Simulation summary

r²SCAN on HSE06 geometries run on baddeleyite-type hafnium dioxide, Y_Hf–Nb_Hf center, charge -1, spin 1/2, about C1 symmetry, nucleus: O with 1 Nb at 2.02 Å and 2 Hf at 2.07 to 2.12 Å, 2.02 Å from the atom with the most spin finished: spin-up minus spin-down electron count in the atom's Voronoi cell = 0.032 electrons
PBEsol on HSE06 geometries run on 4H-SiC (P63mc), Cl on C's site next to interstitial N, 4H polytype, charge -1, spin 1/2, on the hexagonal site of C, about Cs symmetry, nucleus: Si with 4 C at 1.84 to 1.90 Å and 1 Si at 2.51 Å, 2.51 Å from the atom with the most spin, mean of 2 alike finished: spin-up minus spin-down electron count in the atom's Voronoi cell = 0.040 electrons
PBEsol on HSE06 geometries run on diamond cubic elemental silicon (Fd-3m), Cl_i–Se_Si center, charge 0, spin 1/2, about Cs symmetry, nucleus: Si with 3 Si at 2.34 to 2.35 Å and 1 Se at 2.41 Å, 4.15 Å from the atom with the most spin (remark: probably depends on the cell's size; sensitive to the k-mesh) finished: spin-up minus spin-down electron count in the atom's Voronoi cell = 0.044 electrons
DD-PBE0 on HSE06 geometries run on hexagonal lanthanum(III) oxide, Vac_O–Al_La center, charge -2, spin 1, on the O site with 4 La at a mean 2.39 Å, about C1 symmetry, nucleus: La with 6 O at 2.38 to 2.84 Å, with the most spin (remark: the ground state is unsure; probably depends on the cell's size) finished: spin-up minus spin-down electron count in the atom's Voronoi cell = 0.177 electrons
HSE06 run on monoclinic zirconium oxide (P21/c), Mn_Zr center, charge 0, spin 3/2, about C1 symmetry, nucleus: Mn with 6 O at 1.84 to 2.16 Å, part of the defect and with the most spin finished: spin-up minus spin-down electron count in the atom's Voronoi cell = 3.089 electrons, spin-up minus spin-down s occupation in the atom's PAW sphere = 0.019 electrons, N_p↑ − N_p↓ in the atom's PAW sphere = 0.027 electrons, atomic d spin population ρ_d (PAW sphere) = 3.034 electrons